DFT results

We ran DFT (r2SCAN) on arsenic at the sulfur position (As$_{\mathrm{S}}$) in Be$_2$SSe (P-4m2) (1 out of 16) and found that its theoretical max. energy gap near E$_F$ is 2.136 eV and its theoretical highest occupied to lowest unoccupied eigenvalue gap is 0.426 eV.

We ran rMS-RPBEl on FrLuO$_2$ (P6$_3$/mmc) and found that its theoretical max. energy gap near E$_F$ is 2.657 eV and its theoretical highest occupied to lowest unoccupied eigenvalue gap is 2.657 eV.